Calculated properties

| Formula | Symmetry | Case | Theory | Remark | Result |
|---|---|---|---|---|---|
| MoW₂Si₆ | C2/m | (100) facet, 11.7 Å film | RPBE | doubtful: it includes the strain energy of another functional's geometry | γ_surf 2.43 J/m^2 |
| Sb4Te5Se | Cm | (010) surface, 4.2 Å film | GGA-PBEsol | - | mean nearest-neighbor separation 2.717 Å; separation of the film's two opposite outermost atomic planes 4.247 Å; separation of the closest pair of atoms 2.571 Å |
| Ag₂KSbTe₄ | I4̄2m | (100) facet, 14.6 Å film | RPBE | - | valence band maximum below the vacuum level 3.85 eV |
| tetragonal WO3 | P4/ncc | N substituting for O (next to 1 W), 4.17% N | r²SCAN | doubtful: the cells may differ in a second way, such as a distortion that only some of them made, so their differences needn't come from the stated change | largest local magnetic moment (spin contribution) 0.449 μ_B |
| lautite (CuAsS) | Pnma | (010) surface, 7.5 Å film | PBE+D3(BJ) | doubtful: it includes the strain energy of another functional's geometry | γ_surf 0.70 J/m^2 |
| GaIn₂Te₃ | P3̄m1 | S_Te center (next to 6 In), 1 in 12 | MACE-MPA-0 (machine-learned potential) | - | substitution energy E_sub 0.02 eV |
| Fe3Pt6Ni2Ag | C2/m | - | MACE-MPA-0 (machine-learned potential) | - | G_VRH 83.64 GPa; Hill-averaged Young's modulus 221.8 GPa; maximum phonon frequency at Γ (simulation cell) 230.8 cm^-1; excess enthalpy over a mechanical mixture of P4/mmm FePt₂Ni and P4/mmm FePt₂Ag 13.83 meV atom⁻¹; polycrystalline Poisson's ratio ν (Hill average) 0.326; longitudinal acoustic velocity (polycrystalline average) 4.628 km/s |
| Ti₂ZrHfSi₄ | Pm | As_Si center (site 3 of 4), 6.25% As | GGA-PBE | - | lattice constant a 5.165 Å; length of lattice vector b 3.732 Å; c lattice constant 6.780 Å; average distance from the dopant site to its 9 nearest neighbors 2.687 Å; relative variation of the volume per atom 0.416 % |
| NbW2MoSe8 | P-6m2 | neutral Se-on-W antisite, 36-atom cell | GFN1-xTB (tight binding) | - | DOS within ~0.4 eV of EF 0.394 states/eV per atom |
| ordered SnS₁.₅Se₀.₅ | Pmn2₁ | two-dimensional (2D) nanosheet, 1 layer | revPBE+D3 | doubtful | electron affinity (EA) 5.01 eV |
| Ti2CN | R-3m | (11-20) surface, 6.0 Å film | LDA | - | E_vac − EF 3.93 eV |
| CuCoSi₄ | R3̄m | (112̄0) facet, 5.8 Å film | GGA-PBEsol | - | mean nearest-neighbor separation 2.317 Å; separation of the film's two opposite outermost atomic planes 4.016 Å; separation of the closest pair of atoms 2.255 Å |
| cubic strontium fluoride | - | (311) facet, 10.6 Å film | r2SCAN+D3(BJ)-ATM | - | electron affinity (EA) 1.06 eV |
| SnTiO₄ | I4̄m2 | (100) facet, 7.6 Å film | r²SCAN | - | theoretical band gap Eg 3.38 eV |
| Ni₂Fe₃ | R3̄m | (0001) facet, 8.1 Å film | GGA-PBEsol | - | γ_surf 2.60 J/m^2 |
| Ga4AsBi3 | Amm2 | S substituting for As, 1 in 4 | r²SCAN | - | DOS within ~0.4 eV of EF 0.145 states/eV per atom |